DFT results

At the DD-PBE0 level, rhombohedral ordered Sr0.5Ca0.5S (space group R-3m) shows a theoretical smallest direct gap of 4.630 eV.
At the GW (G₀W₀@r2SCAN) level, HfSn2S6 (space group R-3) shows a theoretical smallest direct gap of 2.134 eV.